Computed values

According to rev-vdW-DF2, Ir2ZnAl in P4/mmm has a lowest optical phonon at the zone centre (negative if imaginary) of 109.0 cm⁻¹.
According to r2SCAN, Pb2SnSe3 in Immm has a volume of 28.8 Å³/atom.
At the LDA level, CsCl-type PdIn (+1.6% uniaxial strain along [110]) shows a volume of 16.6 Å³/atom.
At the DD-r2SCANH level, ordered In0.5Al0.5N in P3m1 (-0.8% uniaxial strain along [1-100]) shows a calculated band gap of 2.38 eV. As measured, In0.5Al0.5N (alloy, wurtzite, P63mc) has an optical gap of 2.56 eV (film, sputtered on sapphire, degenerate n-type 10^20-10^21 cm-3, Burstein-Moss shifted).
At the PBEsol+DMFT level, WRu in Pmma shows a largest lasting moment of a d shell in the paramagnet of 0.071 μB, a largest instantaneous moment of a d shell of 1.521 μB and a mass enhancement of the quasiparticles of 1.072.
According to r2SCAN, TlMgCuS2 in P2/c (at 1.5 GPa) has a volume of 22.1 Å³/atom.
According to HSE06, BAlAs2 in Pmm2 (remark: without LO-TO splitting) has a highest zone-center phonon of 639 cm-1.
At the PBEsol level, CuCNSe in P63mc shows a formation energy of 0.30 eV/atom.